LAK on r2SCAN geometries gives an O atom (bonded to 2 In and 2 Zn at 2.02 to 2.23 Å) in amorphous mixed oxide of indium, gallium and zinc in the atomic proportions 1:1:4 (pristine structure from quench run 6) (remark: such values missed their lab check; a learned potential made the glass) a ¹⁷O quadrupole coupling C_Q (eQV_zz/h) of -3.16 MHz. HSE06 on r2SCAN geometries gives an O atom (bonded to 1 In and 2 Ga; 2.69 Å from the defect) at interstitial H (charge -1; as H on metal; nearest metals Ga at 1.7 Å, In at 1.8 Å, Zn at 3.0 Å, In at 3.0 Å and Zn at 3.1 Å) in amorphous In-Ga-Zn oxide (In:Ga:Zn = 2:1:2) (remark: such values missed their lab check; a learned potential made the glass; usually not the lowest form at this charge; includes a lasting rearrangement of the glass) a ¹⁷O quadrupole coupling C_Q (eQV_zz/h) of 5.42 MHz. DFT-r2SCAN gives an O atom (neighbours In at 2.04 Å (which has 6 O), In at 2.08 Å (5 O), In at 2.23 Å (3 O); 2.43 Å from the defect) at an O vacancy with one H 2.8 Å away (charge -1; as H on metal; the missing O was bonded to 3 In; the metals nearest to the vacant site are In at 1.4 Å, Zn at 2.0 Å, Zn at 2.4 Å, In at 2.5 Å and Zn at 3.2 Å) in non-crystalline In-Zn oxide of metal composition In:Zn = 2:1 (remark: such values missed their lab check; a learned potential made the glass; the structure isn't a minimum in HSE06; it may ionize in a larger cell; metals trap two of the electrons, and in HSE06 such forms are almost never as stable as charge +1) a ¹⁷O quadrupole coupling C_Q (eQV_zz/h) of 3.91 MHz and a quadrupole asymmetry parameter η of 0.15. LAK on r2SCAN geometries gives an O atom (bonded to 2 In and 1 Zn; 1.89 Å from the defect) at interstitial H (charge -1; as a hydroxyl; nearest metals In at 2.5 Å, In at 2.5 Å, Zn at 2.5 Å, In at 2.8 Å and In at 3.0 Å) in amorphous In-Ga-Zn oxide (In:Ga:Zn = 4:1:1) (remark: such values missed their lab check; a learned potential made the glass; metals trap two of the electrons, and in HSE06 such forms are almost never as stable as charge +1; includes a lasting rearrangement of the glass) a ¹⁷O quadrupole coupling C_Q (eQV_zz/h) of 3.33 MHz. LAK on r2SCAN geometries gives an O atom (bonded to 2 In and 1 Ga at 1.85 to 2.19 Å) in amorphous In-Ga-Zn oxide (In:Ga:Zn = 3:2:1) (defect-free, quenched sample 5) (remark: such values missed their lab check; a learned potential made the glass) a ¹⁷O quadrupole coupling C_Q (eQV_zz/h) of 2.56 MHz. DFT-r2SCAN predicts that an O atom (bonded to 3 In and 1 Zn; 3.41 Å from the defect) at an O vacancy holding one H (charge +1; as H on metal; the missing O was bonded to 2 In and 2 Zn; nearest metals Zn at 2.0 Å, In at 2.3 Å, In at 2.3 Å, Zn at 3.0 Å and Zn at 3.1 Å) in amorphous mixed oxide of indium, gallium and zinc in the atomic proportions 2:1:3 (remark: such values missed their lab check; a learned potential made the glass) has a ¹⁷O quadrupole coupling C_Q (eQV_zz/h) of 2.17 MHz and a quadrupole asymmetry parameter η of 0.77. LAK on r2SCAN geometries gives an O atom (bonded to 2 In, 1 Ga and 1 Zn; 3.64 Å from the defect) at interstitial H (charge -1; as a hydroxyl; nearest metals Zn at 2.4 Å, In at 2.5 Å, In at 2.5 Å, Ga at 2.7 Å and Ga at 2.7 Å) in amorphous In-Ga-Zn oxide (In:Ga:Zn = 2:3:1) (remark: such values missed their lab check; a learned potential made the glass; metals trap two of the electrons, and in HSE06 such forms are almost never as stable as charge +1) a ¹⁷O quadrupole coupling C_Q (eQV_zz/h) of -2.51 MHz. r2SCAN with semicore states gives an O atom (bonded to 1 In and 3 Zn at 1.97 to 2.16 Å) in non-crystalline In-Zn oxide of metal composition In:Zn = 1:2 (pristine structure from quench run 3) (remark: such values missed their lab check; a learned potential made the glass) a ¹⁷O quadrupole coupling C_Q (eQV_zz/h) of -1.72 MHz. DFT-r2SCAN predicts that an O atom (bonded to 1 In, 1 Ga and 1 Zn; to 2 In, 1 Ga and 1 Zn without the defect; 2.87 Å from the defect) at an O vacancy holding one H (charge +1; as H on metal; the missing O was bonded to 2 In and 2 Zn; nearest metals In at 1.8 Å, In at 2.1 Å, Zn at 2.4 Å, Zn at 2.7 Å and Zn at 2.9 Å) in amorphous mixed oxide of indium, gallium and zinc in the atomic proportions 5:1:6 (remark: such values missed their lab check; a learned potential made the glass; includes a lasting rearrangement of the glass) has a ¹⁷O quadrupole coupling C_Q (eQV_zz/h) of 4.71 MHz and a quadrupole asymmetry parameter η of 0.52. LAK on r2SCAN geometries predicts that an O atom (bonded to 1 Ga and 3 Zn; 3.68 Å from the defect) at an O vacancy holding one H (charge +1; as H on metal; the missing O was bonded to 1 Ga and 3 Zn; nearest metals Ga at 1.7 Å, Zn at 2.0 Å, Zn at 2.3 Å, Zn at 2.4 Å and Zn at 3.4 Å) in non-crystalline Ga-Zn oxide of metal composition Ga:Zn = 1:5 (remark: such values missed their lab check; a learned potential made the glass) has a ¹⁷O quadrupole coupling C_Q (eQV_zz/h) of 1.81 MHz. r2SCAN with semicore states predicts that an O atom (bonded to 2 In and 2 Ga at 1.86 to 2.32 Å) in non-crystalline In-Ga oxide of metal composition In:Ga = 1:2 (pristine structure from quench run 5) (remark: such values missed their lab check; a learned potential made the glass) has a ¹⁷O quadrupole coupling C_Q (eQV_zz/h) of 2.07 MHz. HSE06 on r2SCAN geometries predicts that an O atom (bonded to 1 In and 2 Ga; to 1 In, 2 Ga and 1 Zn without the defect; 2.00 Å from the defect) at an O vacancy (charge +2; the missing O was bonded to 1 In and 2 Ga; nearest metals Ga at 2.1 Å, Ga at 2.3 Å, In at 3.2 Å, In at 3.4 Å and Ga at 3.5 Å) in amorphous mixed oxide of indium, gallium and zinc in the atomic proportions 1:2:1 (remark: such values missed their lab check; a learned potential made the glass; the structure isn't a minimum in HSE06; includes a lasting rearrangement of the glass) has a ¹⁷O quadrupole coupling C_Q (eQV_zz/h) of -3.88 MHz. LAK on r2SCAN geometries gives an O atom (bonded to 1 In and 2 Zn; to 1 In and 3 Zn without the defect; 2.77 Å from the defect) at interstitial H (charge -1; as H on metal; nearest metals Zn at 1.6 Å, In at 1.9 Å, Zn at 2.7 Å, Zn at 3.0 Å and Zn at 3.1 Å) in non-crystalline In-Zn oxide of metal composition In:Zn = 1:3 (remark: such values missed their lab check; a learned potential made the glass; usually not the lowest form at this charge) a ¹⁷O quadrupole coupling C_Q (eQV_zz/h) of 4.36 MHz. DFT-r2SCAN predicts that an O atom (bonded to 3 Ga; 1.62 Å from the defect) at interstitial H (charge -1; as a hydroxyl; nearest metals Zn at 2.4 Å, Ga at 2.4 Å, Ga at 2.4 Å, Ga at 2.5 Å and Ga at 2.7 Å) in amorphous mixed oxide of indium, gallium and zinc in the atomic proportions 1:4:1 (remark: such values missed their lab check; a learned potential made the glass; metals trap two of the electrons, and in HSE06 such forms are almost never as stable as charge +1; includes a lasting rearrangement of the glass) has a ¹⁷O quadrupole coupling C_Q (eQV_zz/h) of 5.17 MHz and a quadrupole asymmetry parameter η of 0.24. DFT-r2SCAN gives an O atom (bonded to 4 In; 2.58 Å from the defect) at an O vacancy (charge +2; the missing O was bonded to 3 In; nearest metals In at 2.3 Å, In at 2.5 Å, In at 3.2 Å, In at 3.6 Å and In at 3.7 Å) in non-crystalline In-Zn oxide of metal composition In:Zn = 5:1 (remark: such values missed their lab check; a learned potential made the glass; includes a lasting rearrangement of the glass) a ¹⁷O quadrupole coupling C_Q (eQV_zz/h) of 2.72 MHz and a quadrupole asymmetry parameter η of 0.50. HSE06 on r2SCAN geometries predicts that an O atom (bonded to 1 In, 1 Ga and 1 Zn; 2.80 Å from the defect) at interstitial H (charge -1; as H on metal; nearest metals In at 1.8 Å, In at 1.9 Å, Zn at 2.8 Å, Ga at 2.9 Å and Zn at 3.2 Å) in amorphous In-Ga-Zn oxide (In:Ga:Zn = 5:1:3) (remark: such values missed their lab check; a learned potential made the glass; usually not the lowest form at this charge) has a ¹⁷O quadrupole coupling C_Q (eQV_zz/h) of 4.31 MHz. DFT-r2SCAN predicts that an O atom (bonded to 1 Ga and 3 Zn; 3.24 Å from the defect) at an O vacancy (charge 0; the missing O was bonded to 2 Ga and 2 Zn; nearest metals Ga at 1.5 Å, Zn at 1.5 Å, Ga at 1.9 Å, Zn at 2.9 Å and Ga at 3.5 Å) in non-crystalline Ga-Zn oxide of metal composition Ga:Zn = 1:2 (remark: such values missed their lab check; a learned potential made the glass) has a ¹⁷O quadrupole coupling C_Q (eQV_zz/h) of 2.79 MHz and a quadrupole asymmetry parameter η of 0.33. DFT-r2SCAN predicts that an O atom (neighbours Ga at 1.77 Å (which has 4 O), Ga at 1.78 Å (4 O); 1.89 Å from the defect) at an O vacancy (charge +2; the missing O was bonded to 3 Ga; nearest metals Ga at 2.4 Å, Ga at 2.7 Å, Ga at 2.8 Å, Ga at 3.0 Å and Ga at 3.0 Å) in glassy Ga₂O₃ (remark: such values missed their lab check; a learned potential made the glass) has a ¹⁷O quadrupole coupling C_Q (eQV_zz/h) of -5.73 MHz and a quadrupole asymmetry parameter η of 0.48. LAK on r2SCAN geometries gives an O atom (bonded to 3 Ga at 1.84 to 1.92 Å) in non-crystalline Ga-Zn oxide of metal composition Ga:Zn = 5:1 (pristine structure from quench run 8) (remark: such values missed their lab check; a learned potential made the glass) a ¹⁷O quadrupole coupling C_Q (eQV_zz/h) of 4.79 MHz. r2SCAN with semicore states predicts that an O atom (bonded to 1 Ga and 3 Zn at 1.82 to 2.11 Å) in non-crystalline Ga-Zn oxide of metal composition Ga:Zn = 1:1 (pristine structure from quench run 5) (remark: such values missed their lab check; a learned potential made the glass) has a ¹⁷O quadrupole coupling C_Q (eQV_zz/h) of -2.59 MHz. HSE06 on r2SCAN geometries predicts that an O atom (bonded to 3 In and 1 Zn; 3.88 Å from the defect) at an O vacancy holding one H (charge -1; as H on metal; the missing O was bonded to 2 In and 2 Zn; nearest metals Zn at 1.8 Å, Zn at 2.0 Å, In at 2.1 Å, In at 2.6 Å and Zn at 3.8 Å) in glassy InGaZnO₄ (remark: such values missed their lab check; a learned potential made the glass; it may ionize in a larger cell; metals trap two of the electrons, and in HSE06 such forms are almost never as stable as charge +1) has a ¹⁷O quadrupole coupling C_Q (eQV_zz/h) of -2.39 MHz. LAK on r2SCAN geometries predicts that an O atom (bonded to 3 In and 1 Ga at 2.01 to 2.22 Å) in non-crystalline In-Ga oxide of metal composition In:Ga = 2:1 (pristine structure from quench run 8) (remark: such values missed their lab check; a learned potential made the glass) has a ¹⁷O quadrupole coupling C_Q (eQV_zz/h) of -1.93 MHz. HSE06 on r2SCAN geometries gives an O atom (bonded to 1 In and 2 Ga; 3.00 Å from the defect) at an O vacancy with one H 3.2 Å away (charge -1; as H on metal; the missing O was bonded to 1 In and 2 Ga; the metals nearest to the vacant site are In at 1.7 Å, Ga at 1.7 Å, Ga at 2.2 Å, Ga at 2.6 Å and Ga at 3.5 Å) in non-crystalline In-Ga oxide of metal composition In:Ga = 1:1 (remark: such values missed their lab check; a learned potential made the glass; metals trap two of the electrons, and in HSE06 such forms are almost never as stable as charge +1; includes a lasting rearrangement of the glass) a ¹⁷O quadrupole coupling C_Q (eQV_zz/h) of 5.97 MHz. r2SCAN with semicore states predicts that an O atom (bonded to 2 In and 1 Zn at 2.00 to 2.04 Å) in amorphous In-Ga-Zn oxide (In:Ga:Zn = 1:3:2) (defect-free, quenched sample 6) (remark: such values missed their lab check; a learned potential made the glass) has a ¹⁷O quadrupole coupling C_Q (eQV_zz/h) of 5.69 MHz.